{"formula": "the gas-phase dissociative electron attachment e⁻ + ScCp2 → ScCp⁻ + Cp", "xc": "PBE0-D3(BJ)//ωB97X-D3(BJ)", "remark": "not checked against measurements", "thermochemical onset at 0 K [eV]": 3.87}
{"formula": "the gas-phase dissociative ionization e⁻ + In(O2CH)3 → In(O2CH)2 + O2CH⁺ (rearranged) + 2 e⁻", "xc": "B2GP-PLYP-D3(BJ)//ωB97X-D3(BJ)", "remark": "not checked against measurements", "thermochemical onset at 0 K [eV]": 11.65}
{"formula": "the gas-phase dissociative electron attachment e⁻ + PhOMe → OPh + CH3⁻", "case": "parent molecule: anisole", "xc": "ωB97M-V//ωB97X-D3(BJ)", "remark": "not checked against measurements", "thermochemical onset at 0 K [eV]": 2.68}
{"formula": "the gas-phase dissociative ionization e⁻ + MoOF → MoO⁺ + F + 2 e⁻", "xc": "ωB97M-V//ωB97X-D3(BJ)", "remark": "not checked against measurements; a ground state's spin is unsure", "thermochemical onset at 0 K [eV]": 13.55}
{"formula": "gas-phase dissociative ionization e⁻ + GeMe3(SiMe3) → GeMe2(SiMe3) + CH3⁺ + 2 e⁻", "xc": "B2GP-PLYP-D3(BJ)//ωB97X-D3(BJ)", "remark": "not checked against measurements", "thermochemical onset at 0 K [eV]": 13.00}
{"formula": "dissociative electron attachment to gas-phase SiCl(OSiH₃) yielding Cl⁻ and Si(OSiH₃)", "xc": "r2SCAN-D4//ωB97X-D3(BJ)", "remark": "not checked against measurements", "thermochemical onset at 0 K [eV]": 1.07}
{"formula": "reaction Co(CO)₂(NO)(PH₃)(g) + e⁻ → Co(CO)(NO)(PH₃)⁻(g) + CO(g)", "xc": "ωB97M-V//ωB97X-D3(BJ)", "remark": "not checked against measurements; spin-contaminated", "thermochemical onset at 0 K [eV]": 0.26}
{"formula": "gas-phase dissociative electron attachment e⁻ + GeMe2(NH2)2 → GeMe2(NH2) + NH2⁻", "xc": "PBE0-D3(BJ)//ωB97X-D3(BJ)", "remark": "not checked against measurements", "thermochemical onset at 0 K [eV]": 3.05}
{"formula": "the gas-phase dissociative electron attachment e⁻ + RuF(OH) → RuF⁻ + OH", "xc": "ωB97M-V//ωB97X-D3(BJ)", "remark": "not checked against measurements", "thermochemical onset at 0 K [eV]": 2.80}
{"formula": "O⁻ + Lu channel in DEA to gaseous LuO", "xc": "r2SCAN-D4//ωB97X-D3(BJ)", "remark": "not checked against measurements; includes a large, rough spin-orbit shift; an atom's spin-orbit lowering may be too small", "thermochemical onset at 0 K [eV]": 5.62}
{"formula": "the gas-phase dissociative electron attachment e⁻ + nBuOH → nPr + CH2OH⁻", "case": "parent molecule: 1-butanol", "xc": "CCSD(T)//ωB97X-D3(BJ)", "remark": "not checked against measurements", "thermochemical onset at 0 K [eV]": 3.84}
{"formula": "the gas-phase dissociative ionization e⁻ + AlCpCl → AlCl⁺ + Cp + 2 e⁻", "xc": "ωB97M-V//ωB97X-D3(BJ)", "remark": "not checked against measurements", "thermochemical onset at 0 K [eV]": 10.74}
{"formula": "gas-phase DEA reaction LaOBr + e⁻ → LaBr⁻ + O", "xc": "B2GP-PLYP-D3(BJ)//ωB97X-D3(BJ)", "remark": "not checked against measurements; spin-contaminated", "thermochemical onset at 0 K [eV]": 6.69}
{"formula": "gas-phase dissociative ionization e⁻ + MoCpF → MoF⁺ + Cp + 2 e⁻", "xc": "PBE0-D3(BJ)//ωB97X-D3(BJ)", "remark": "not checked against measurements", "thermochemical onset at 0 K [eV]": 11.96}
{"formula": "the gas-phase dissociative ionization e⁻ + SiOBr → SiBr⁺ + O + 2 e⁻", "xc": "B2GP-PLYP-D3(BJ)//ωB97X-D3(BJ)", "remark": "not checked against measurements", "thermochemical onset at 0 K [eV]": 12.84}
{"formula": "gas-phase dissociative ionization e⁻ + Si(OH)(OtBu)2 → Si(OH)(OtBu)⁺ + OtBu + 2 e⁻", "xc": "r2SCAN-D4//ωB97X-D3(BJ)", "remark": "not checked against measurements", "thermochemical onset at 0 K [eV]": 11.13}